DFT results

- hcp Ru asymmetric 70° GB (10 -6 -4 1)/(8 -6 -2 -9) with interstitial C, site at rank 39 of 94 in descending stability according to a machine-learned interatomic potential, solute atoms per area 0.99 nm⁻²: GGA-PBEsol (remark: not checked against measurements) segregation energy from its most stable site in bulk Ru (negative if bound) -0.77 eV